Crystal; Symmetry; Theory; Ba 5p orbital occupancy per atom; Normalized first moment of the occupied Ba 5p projected density of states about the VBM [eV]; O 2p orbital occupancy per atom; Normalized first moment of the occupied O 2p projected density of states about the VBM [eV]; H 1s orbital occupancy per atom; Normalized first moment of the occupied H 1s projected density of states about the VBM [eV]
Ba(OH)2; P21/c; r²SCAN; 5.9; -10.05; 5.2; -1.54; 0.3; -4.35